Simulation summary

Fe3Ni3AsP2 [Pm] by PBE => avg. 1NN shell distance (Ni site) 2.563 Å